Computed values

Rb3TcO4 (rubidium technetium oxide) (I-42m, no. 121), ε_[100] = +2%, uniaxial by DFT (PBEsol) => V/N 21 A^3/atom
CuHg2InSe4 (copper mercury indium selenide) (Cm, no. 8) by DFT (r2SCAN) => V/N 27 A^3/atom
TiNbBi (P4/nmm) by DFT (PBEsol) => V/N 19 A^3/atom
intermetallic Rh5NiCu4 (P3m1, no. 156) by DFT (PBEsol) => V/N 13 A^3/atom